MgCd2O3 (space group P-3m1), (10-10) surface, 8.4 Å film
functional: DFT (PBE)
average nearest-neighbour interatomic distance: 2.143 Å
separation of the film's two opposite outermost atomic planes: 7.258 Å
minimum nearest-neighbour distance: 1.974 Å

CdGeN2 (space group P3m1)
functional: PET-OMat-S (machine-learned potential)
volume: 14.0 Å^3/atom

(11-20)-oriented CaMgGe2Si2 surface (space group R3m), film thickness 7.7 Å
functional: DFT (PBE)
remark: doubtful: it includes the strain energy of another functional's geometry
surface energy: 0.80 J m⁻²

baddeleyite-type NbNO (space group P21/c), F substituting for O, 1 in 8
functional: SevenNet-0 (machine-learned potential)
substitutional energy: -0.48 eV

(11-20)-oriented Sr2Ag2AsPb surface (space group P-6m2), film thickness 9.4 Å
functional: DFT (PBE)
workfunction: 3.67 eV

barium strontium cadmium phosphide BaSrCd4P4 (space group P-1), substitutional Se on the P site (Se_P) (site 1 of 2), 1/12 substitution
functional: DFT (r2SCAN)
unit cell dimension a: 4.439 Å
b lattice parameter: 7.678 Å
unit cell dimension c: 8.643 Å
mean dopant–neighbour distance over the 4 closest atoms: 2.895 Å
volumetric strain based on volume per atom: 1.533 %

Mg-Cd compound Mg3Cd, (0001)-oriented film, ~10 Å thick, outermost Cd replaced by Pb
functional: DFT (PBE)
workfunction: 3.70 eV

Sc-V-Sn compound ScVSn2 (space group Pmn2_1), (100) face, film thickness 4.2 Å
functional: DFT (PBEsol)
mean density of states in a window of roughly ±0.2 eV centred on E_F: 0.967 states/eV per atom
spin polarization P close to the Fermi level: 28.30 %
largest atomic spin magnetic moment: 2.223 Bohr magnetons